* BaPdCdGa (R3m), -1% uniaxial strain along [0001]: PET-OMAD-S (machine-learned potential) (remark: without LO-TO splitting) highest zone-center phonon frequency 174 cm⁻¹
* Pb2CuO2F2 (I4/mmm): HSE06 calculated band gap 0.00 eV
* wurtzite-stannite MgCu2SiS4, under biaxial strain of +1.5% in the (001) plane: r2SCAN calculated band gap 2.11 eV [observed: unstrained MgCu2SiS4 (orthorhombic, Pmn21): band gap = 3.2 eV]
* hexagonal In1 Sc1 Se2 (P6_3/mmc): PET-OMat-S (machine-learned potential) lowest optical phonon at the zone centre (negative if imaginary) 35.44 cm⁻¹
* MnPbAl2 (I4/mmm), on the lattice of MnGaAl2: HISS (remark: doubtful) lowest optical phonon at the zone centre (negative if imaginary) 117.3 cm⁻¹
* tetragonal Hf1 Zn2 Zr1 (P4/mmm): PBEsol bulk modulus 123 GPa
* tetragonal Ga4 N5 Sc1 (I4/m): PBEsol formation energy -0.52 eV per atom
* orthorhombic Ba1 P2 Zn2 (Fmmm): rev-vdW-DF2 density of states within about 0.4 eV of the Fermi level 0.330 states/eV per atom
* trigonal C4 Cr1 Hf1 Si2 (P3m1): PBEsol net magnetic moment 0.25 μB per atom
* trigonal Pt1 Y3 Zn2 (P-3m1), in the unit cell of Sc3PtZn2: HSE06 calculated band gap 0.00 eV
* tetragonal Ag1 C2 K1 (P4/mmm), under biaxial strain of -1.5% in the (110) plane: HISS lowest optical phonon at the zone centre (negative if imaginary) 69.23 cm⁻¹
* hexagonal Ge1 La1 Rh1 (P-6m2): LDA calculated band gap 0.00 eV
* orthorhombic Ga3 N5 Sc2 (Imm2): PBEsol formation energy -0.98 eV per atom
* rhombohedral F6 Fe1 Fr1 (R-3): HSE06 net magnetic moment 0.38 μB per atom
* orthorhombic As1 Au1 K1 Rb1 (Ama2), under an applied pressure of 3 GPa: PBEsol (remark: without LO-TO splitting) highest zone-center phonon frequency 229 cm⁻¹
* 1T-HfS2 (P-3m1), under uniaxial strain of -3% in the [11-20] direction: r2SCAN+D3(BJ) volume 21.7 Å³ per atom
* hexagonal C2 Cu1 S1 Sc4 (P-6m2): PBEsol density of states within about 0.2 eV of the Fermi level 0.469 states/eV per atom, shear modulus (Hill average) 57.16 GPa, Young's modulus (Hill average) 146.8 GPa, elastic constant C11 213.1 GPa, elastic constant C12 78.04 GPa, elastic constant C13 63.96 GPa
* rhombohedral Ag1 Al1 S2 (R-3m), -3.6% strain along the [1-100] axis, no transverse cell relaxation: PBEsol energy relative to the unstrained cell 9.674 meV/atom, uniaxial stress, positive in tension -4.501 GPa
* Er3InO (Pm-3m): PBEsol formation energy -1.59 eV per atom
* scheelite-type ZrSiO4, under biaxial strain of +1.6% in the (001) plane: HSE06 calculated band gap 5.90 eV [observed: unstrained ZrSiO4 (phase not stated): band gap = 6.5 eV (approximate)]
* Sc2HfNbGe2 (P-4m2): HSE06 bulk modulus 113 GPa
* orthorhombic Cd1 Hg1 Mg1 Te3 (Imm2): PBEsol (remark: doubtful) static dielectric constant 13.3
* monoclinic Ga1 Na1 O8 Se2 (C2/m): r2SCAN volume 13.0 Å³ per atom
* rhombohedral Cu2 Ga1 Sr1 (R-3m): HSE06 calculated band gap 0.00 eV
* Heusler MnRh2Al: optB88-vdW formation energy -0.68 eV per atom
* ZnAl4Si (I41/amd): HSE06 (remark: doubtful: it includes the strain energy of another functional's geometry) formation energy 0.15 eV per atom
* tetragonal Ni1 Ta1 (P4/nmm): PET-OMat-S (machine-learned potential) volume 14.5 Å³ per atom
* tetragonal Ag1 Ba2 (I4/mmm): LDA formation energy -0.16 eV per atom
* A15 V3Al: AM05 density of states within about 0.2 eV of the Fermi level 1.801 states/eV per atom, spin polarisation near the Fermi level 1.36 %, largest spin moment on one atom 0.207 μB
* trigonal Bi1 La1 O6 Ti1 (P312): SevenNet-l3i5 (machine-learned potential) (remark: without LO-TO splitting) highest zone-center phonon frequency 611 cm⁻¹
* FrCs3Br4Cl4 (Amm2): HSE06 (remark: doubtful) hole mass (harmonic mean over directions) 1.665 m_e
* rhombohedral Ga1 O1 Ti2 (R3m): HSE06 formation energy -1.51 eV per atom